Simulation summary

ligand-exchange intermediate for CuCl(g) + AlH(CH3)2(g) → CuH(g) + Al(CH3)2Cl(g), 2S+1 = 1, both reactant-side and product-side bonds present; ωB97X-D3(BJ); entropy difference ΔS vs. free reactants (298 K, 1 bar) -154.8 J/(mol K); r_Cu–Al (extra reactant–reactant bond) 2.45 Å; Cu–Al Mayer BO (additional inter-reactant bond) 0.32; sum of Hirshfeld charges on the atoms of the first reactant 0.16 e
gas-phase dissociation Rh(acac)(CO) → Rh(acac) + CO, acac: acetylacetonato; B2GP-PLYP-D3(BJ)//ωB97X-D3(BJ) (remark: not checked against measurements; a ground state's spin is unsure); energy required to break the bond at T = 0 K 2.52 eV